| Compound | Symmetry | experimental value | Theory | Formation energy from the elements [eV atom⁻¹] |
|---|---|---|---|---|
| A-type O₃Y₂ | No. 164 | O3Y2 (Ia-3): formation enthalpy = -1906.7 kJ/mol, or -3.9523 eV/atom | DFT-HSE06 | -3.73 |